r2SCAN+rVV10 run on hexagonal Zr₅NiSb₃ (P6₃/mcm), zinc substituting for nickel (Zn_{Ni}), substituted fraction x = 1/4 finished: energy of substitution = -0.2 eV
SCAN run on α-Mg₂C₃ (0 0 1) surface, d_slab = 5.6 Å finished: valence band maximum below the vacuum level = 3.5 eV
BEEF-vdW run on tetragonal YOs₂Si₂ (I4/mmm), neutral antisite osmium on the silicon sublattice (Os_{Si}), supercell of 25 atoms finished: density of states within about 0.4 eV of the Fermi energy = 0.582 states/eV per atom
optPBE-vdW run on hexagonal InSn (112̄0) surface (P6̄m2), d_slab = 19.4 Å (remark: doubtful: the cells may differ in a second way, such as a distortion that only some of them made, so their differences needn't come from the stated change) finished: electron work function = 4.1 eV
GGA-PBEsol run on Nb3Ge2 (P4/mbm), (100) surface, 3.4 Å film finished: density of states within about 0.2 eV of the Fermi energy = 1.073 states/eV per atom
HSE run on Na3SbCo2O6 (C2/m), (010) surface, 13.6 Å film finished: maximum spin magnetic moment on a single atom = 2.696 μ_B
vdW-DF-C09 run on tetragonal Ta₂Pt (0 0 1) surface (I4/mmm), d_slab = 12.7 Å (remark: doubtful: it includes the strain energy of another functional's geometry) finished: surface energy γ = 3.9 J/m²
MACE-MPA-0 (machine-learned potential) run on Ge3S2Se (P21/m), Te substituting for S (site 2 of 2), 1 in 8 (remark: doubtful: it includes the strain energy of another functional's geometry) finished: energy of substitution = 0.5 eV